Calculated properties

PET-OMat-S (machine-learned potential) gives Cr2Ga2S3Se3 (Cm, No. 8) (remark: doubtful: it includes the strain energy of another functional's geometry) an energy relative to the composition-weighted average of CrGaSe3 and CrGaS3 in their Cmc21 forms of 8.740 meV per atom.